Computed values

r²SCAN run on NaUP3O11 (space group No. 14) finished: mean Bader charge (Na) = 0.91 e, mean Bader charge (U) = 3.16 e, mean Bader charge (P) = 3.88 e, mean Bader charge (O) = -1.43 e
r²SCAN run on NiRhCuGe (space group F-43m) finished: permittivity at 633 nm (ε1) = -3.2, permittivity at 633 nm (ε2) = 12
r²SCAN+rVV10 run on (NH4)2C2O4·H2O (space group P21212) finished: elastic constant (C44) = 12.3 GPa, elastic constant (C55) = 11.5 GPa, elastic constant (C66) = 16.5 GPa
r²SCAN run on GaAl2CrS6 (space group No. 15) finished: site moments (Cr) = 2.75 μB
r²SCAN run on Zr2ZnAl3 (space group R-3m) finished: states at the Fermi level per eV per atom of its element (Zr 4d) = 1.01, states at the Fermi level per eV per atom of its element (Zn 3d) = 0.013, states at the Fermi level per eV per atom of its element (Al 3p) = 0.081
r²SCAN+rVV10 run on La4OsBr4 (space group No. 15) finished: mean Bader basin volume (La) = 24.8 Å³, mean Bader basin volume (Os) = 32.0 Å³, mean Bader basin volume (Br) = 37.6 Å³
r²SCAN run on Ti4HgGaN2 (space group No. 187) finished: mean Bader basin volume (Ti) = 9.9 Å³, mean Bader basin volume (Hg) = 24.2 Å³, mean Bader basin volume (Ga) = 21.2 Å³, mean Bader basin volume (N) = 11.6 Å³
r²SCAN+rVV10 run on double perovskite Cs2NaLuCl6 finished: volume = 29.4 Å³ per atom